Calculated properties

| Formula | Case | Method | Remark | Bader atomic charge Q(Sn) of the reacting atom in the transition-state structure [e] | Bader atomic charge Q(Cl) of the reacting atom in the transition-state structure [e] | Bader atomic charge Q(O) of the reacting atom in the transition-state structure [e] | Bader atomic charge Q(H) of the reacting atom in the transition-state structure [e] |
|---|---|---|---|---|---|---|---|
| hydroxylated beta-Ga2O3 (010) surface with 5.8 terminal and 5.8 bridging OH groups per square nanometre | reaction O-SnCl3* + H2O → O-SnCl2(OH)* + HCl (co-reactant's ligand exchange; following O-H* + SnCl4 → O-SnCl3* + HCl; the grafted Sn is bonded to one O and two OH of the surface), 1.37 nm² supercell | r²SCAN+rVV10 | the saddle covers only part of the step | 2.43 | -0.73 | -1.20 | 0.63 |